Relaxed structures from a DFT study of Mn substituting for Si at the (113) twin boundary in C54 TiSi2

They can include metastable forms and reference structures, such as a clean host or a free molecule. Learned potentials proposed many of the starting structures, and made any amorphous part.

A slab (96 Si and 48 Ti atoms), relaxed in r2SCAN with the first 20 atoms held:
144
Lattice="9.5151 0 0 3.6002 7.5218 0 0 0 40.75" pbc="T T F"
Si 5.832 3.123 18.405
Si 10.589 3.123 18.405
Si 4.633 6.003 18.535
Si 9.391 6.003 18.535
Ti 3.577 1.875 18.972
Ti 8.335 1.875 18.972
Si 1.158 0.936 19.682
Si 5.915 0.936 19.682
Ti 2.395 4.929 19.682
Ti 7.152 4.929 19.682
Si 4.847 6.037 20.796
Si 9.605 6.037 20.796
Si 2.337 2.722 20.983
Si 7.095 2.722 20.983
Si 7.171 7.128 21.169
Si 11.928 7.128 21.169
Ti 4.743 3.61 21.492
Ti 9.501 3.61 21.492
Ti 1.103 0.764 22.145
Ti 5.861 0.764 22.145
Si 8.312 1.373 6.553
Si 5.97 4.751 6.733
Si 10.749 4.715 6.788
Si 1.149 0.276 7.043
Si 5.96 0.272 7.046
Ti 8.379 3.821 7.304
Ti 3.63 3.856 7.372
Ti 7.211 6.802 7.78
Ti 11.96 6.737 7.899
Si 1.251 2.565 7.966
Si 6.051 2.61 8
Si 4.786 5.721 8.596
Si 9.521 5.717 8.595
Si 3.539 1.638 8.785
Si 8.343 1.566 8.93
Si 2.393 4.502 9.437
Si 7.163 4.472 9.403
Ti 1.198 0.477 9.675
Ti 5.966 0.488 9.668
Ti 4.799 3.361 10.205
Ti 9.57 3.351 10.212
Si 7.206 6.828 10.366
Si 11.963 6.815 10.428
Si 2.47 2.215 10.994
Si 7.184 2.229 11.034
Si 4.757 5.72 11.159
Si 9.516 5.727 11.155
Si 4.727 1.105 11.771
Si 9.498 1.111 11.789
Ti 7.158 4.589 11.947
Ti 2.401 4.572 11.972
Ti 5.984 7.481 12.541
Ti 10.737 7.488 12.553
Si 4.798 3.422 12.762
Si 9.559 3.428 12.766
Si 3.635 6.333 13.342
Si 8.395 6.332 13.335
Si 2.356 2.323 13.525
Si 7.119 2.325 13.537
Si 5.943 5.219 14.088
Si 10.696 5.225 14.094
Ti 4.766 1.167 14.313
Ti 9.522 1.167 14.318
Ti 3.584 4.078 14.917
Ti 8.344 4.081 14.92
Si 2.415 0.01 15.094
Si 7.172 0.013 15.099
Si 5.986 2.917 15.717
Si 10.748 2.916 15.714
Si 3.558 6.448 15.859
Si 8.314 6.45 15.856
Si 3.533 1.814 16.438
Si 8.291 1.817 16.44
Ti 5.986 5.264 16.627
Ti 10.744 5.263 16.63
Ti 1.185 0.713 17.244
Ti 5.942 0.715 17.244
Si 3.605 4.074 17.486
Si 8.362 4.074 17.487
Si 7.142 7.067 18.029
Si 11.899 7.067 18.029
Si 2.358 4.872 22.317
Si 7.116 4.874 22.311
Si 3.53 1.903 22.949
Si 8.29 1.9 22.943
Si 4.795 5.927 23.192
Si 9.556 5.929 23.192
Si 5.937 3.078 23.685
Si 10.695 3.074 23.694
Ti 7.148 7.058 23.849
Ti 11.906 7.057 23.852
Ti 3.538 4.163 24.494
Ti 8.295 4.168 24.483
Si 1.137 0.718 24.682
Si 5.888 0.723 24.677
Si 5.935 5.324 25.294
Si 10.689 5.319 25.297
Si 8.338 1.82 25.447
Si 3.591 1.81 25.463
Si 3.606 6.424 26.027
Si 8.358 6.44 26.025
Ti 5.938 2.958 26.228
Ti 10.705 2.952 26.247
Ti 2.355 0.063 26.83
Ti 7.109 0.064 26.813
Si 3.535 4.104 27.04
Si 8.3 4.12 27.014
Si 4.703 1.223 27.641
Si 9.471 1.193 27.591
Si 5.962 5.23 27.77
Si 10.727 5.231 27.774
Si 7.166 2.316 28.348
Si 2.41 2.287 28.424
Ti 3.588 6.367 28.578
Ti 8.347 6.387 28.57
Ti 9.514 3.472 29.148
Ti 4.776 3.46 29.174
Si 7.087 0.006 29.363
Si 5.95 7.497 29.395
Si 2.369 4.548 29.869
Si 7.103 4.633 29.872
Si 9.536 1.086 30.078
Si 4.837 1.094 30.219
Si 4.772 5.71 30.745
Si 9.568 5.724 30.709
Ti 7.148 2.277 30.878
Ti 2.42 2.189 31.047
Ti 7.184 6.872 31.539
Ti 11.87 6.876 31.51
Si 4.854 3.438 31.709
Si 9.484 3.355 31.686
Si 0.824 0.526 32.307
Si 2.315 4.47 32.263
Si 7.347 4.493 32.257
Si 6.019 0.574 32.485
Si 8.285 1.631 33.122
Ti 9.57 5.629 33.248
Ti 4.728 5.707 33.288
Si 2.736 0.669 33.537
Ti 10.657 2.719 33.78
Si 3.701 3.034 33.842
Ti 6.218 3.004 33.822
Si 7.154 5.737 34.199
Si 2.434 5.043 34.525
